{"formula": "V4S5Te3", "sg": "P3m1", "xc": "rVV10", "heat of formation [eV atom⁻¹]": -0.67}
{"formula": "Co2TaSi2", "sg": "I4/mmm", "xc": "PET-OMat-S (machine-learned potential)", "heat of formation [eV atom⁻¹]": -0.49}
{"formula": "YPt3Ga4", "sg": "P4/mmm", "xc": "HSE06", "heat of formation [eV atom⁻¹]": -0.92}
{"formula": "MgZn4Te5", "sg": "I-4m2", "xc": "MS-PBEl", "heat of formation [eV atom⁻¹]": -0.53}
{"formula": "In2GaAs3", "sg": "P3m1", "xc": "PBEsol", "heat of formation [eV atom⁻¹]": -0.21}
{"formula": "HfPt", "sg": "P4/nmm", "xc": "r2SCAN+rVV10", "heat of formation [eV atom⁻¹]": -0.95, "experiment": "HfPt (phase not stated): formation enthalpy = -226.7 kJ/mol (crystal structure not reported)"}
{"formula": "Al5P2Sb3", "sg": "C2", "xc": "r2SCAN", "heat of formation [eV atom⁻¹]": -0.42}
{"formula": "Ca3Mg3Zn2", "sg": "P-62m", "xc": "r2SCAN+D3(BJ)", "remark": "doubtful: it includes the strain energy of another functional's geometry", "heat of formation [eV atom⁻¹]": -0.10}
{"formula": "Pt5In", "sg": "P-62m", "xc": "PET-OMAD-S (machine-learned potential)", "heat of formation [eV atom⁻¹]": -0.18}
{"formula": "Zr2PdNiCu2In2", "sg": "P-4m2", "xc": "revTPSS", "heat of formation [eV atom⁻¹]": -0.45}
{"formula": "MgBeSi2As4", "sg": "I-4", "xc": "PET-MAD-S 1.6 (machine-learned potential)", "heat of formation [eV atom⁻¹]": -0.31}
{"formula": "In3GaSbAs3", "sg": "Amm2", "xc": "SOGGA11", "heat of formation [eV atom⁻¹]": -0.12}
{"formula": "ScPdNi4", "sg": "F-43m", "xc": "r2SCAN", "heat of formation [eV atom⁻¹]": -0.36}
{"formula": "Ag2GaBO4", "sg": "I-4", "xc": "LDA", "heat of formation [eV atom⁻¹]": -1.59}
{"formula": "Y4HfRu", "sg": "P4/mmm", "xc": "r2SCAN+rVV10", "heat of formation [eV atom⁻¹]": -0.08}
{"formula": "Sn2SSeTe2", "sg": "P3m1", "xc": "r2SCAN+D3(BJ)", "heat of formation [eV atom⁻¹]": -0.27}
{"formula": "RbKNaTiOF5", "sg": "Imm2", "xc": "SevenNet-l3i5 (machine-learned potential)", "heat of formation [eV atom⁻¹]": -3.08}
{"formula": "SnPbBe2SeTe3", "sg": "Pm", "xc": "r2SCAN", "heat of formation [eV atom⁻¹]": -0.35}
{"formula": "In4AlSb5", "sg": "I-4", "xc": "PET-OMat-S (machine-learned potential)", "heat of formation [eV atom⁻¹]": -0.12}
{"formula": "Ca3GaN", "sg": "Pm-3m", "xc": "SevenNet-l3i5 (machine-learned potential)", "heat of formation [eV atom⁻¹]": -0.64}
{"formula": "Na3Li3TePo2", "sg": "Imm2", "xc": "optB88-vdW", "heat of formation [eV atom⁻¹]": -0.90}
{"formula": "HgCd2S2Te", "sg": "P3m1", "xc": "SG4", "heat of formation [eV atom⁻¹]": -0.34}
{"formula": "WMoSe2S2", "sg": "P1", "xc": "rVV10", "heat of formation [eV atom⁻¹]": -0.73}
{"formula": "Au3Cu", "sg": "Cmmm", "xc": "HSE06", "remark": "doubtful: it includes the strain energy of another functional's geometry", "heat of formation [eV atom⁻¹]": -0.02, "experiment": "Au3Cu (phase not stated): formation enthalpy = -16.1 kJ/mol (298 K)"}